DFT results

Compound  Space group  System  Functional  Remark  Result  experimental value
LaScO3  Imma  -  GGA-PBEsol  -  lowest optical phonon at the zone centre (negative if imaginary) 65.29 cm⁻¹  -
Mg2Pb3S3Se2  R-3m  -1% biaxial strain in the (10-10) plane  MACE-MPA-0 (machine-learned potential)  -  volume 24.4 Å³/atom  -
Al₂SSe₂  Imm2, #44  -  DFT-LDA  -  calculated smallest direct gap 2.089 eV  -
Nb3TiRh2  P4mm  -  optB88-vdW  -  volume 16.7 Å³/atom  -
Hf-Ag compound HfAg  Pmma, #51  -  HSE03+SOC  -  density of states within about 0.2 eV of the Fermi level 0.867 states/eV per atom; mean Fermi velocity 3.857 10⁵ m/s  -
Hf-Ti-Os-Al compound HfTi₂Os₃Al₆  Imm2, #44  -  PBEsol0  doubtful  calculated smallest direct gap 1.244 eV  -
calcium palladium arsenide (CaPd₂As₂)  I4/mmm, #139  -  WC  -  calculated band gap 0.00 eV  band gap = 0 eV (ThCr2Si2 type, collapsed tetragonal, a metal, no gap)
Ag₄CsKRb₂S₄  C2/m, #12  -  PET-OMat-S (machine-learned potential)  -  lowest optical phonon at the zone centre (negative if imaginary) 41.12 cm⁻¹  -